Within rev-vdW-DF2, TiYLa<sub>2</sub> (Pmmm, #47) is found to have a volume of 29.1 Å^3/atom.

C40 CrSi<sub>2</sub> (at a pressure of 15 GPa) was studied in DFT (LDA), where its calculated bandgap equals 0.33 eV. Measurements on CrSi2 (C40, P6222) at ambient pressure find a band gap of 0.35 eV (thermal gap, resistivity and Hall effect).

Within DFT-r2SCAN, Sn<sub>2</sub>MgO<sub>5</sub> (Cmcm, #63) is found to have a mass density of 5.463 g/cm3, an avg. NN distance r<sub>NN</sub> of 2.013 Å, an a-axis length of 3.941 Å, a unit-cell edge length b of 10.32 Å, a cell length c of 10.21 Å and an average Sn-site bond length (6 nearest neighbors) of 2.077 Å.

Within DFT-PBEsol, La2SbSe (C2/m) is found to have a volume of 30.6 Å^3/atom.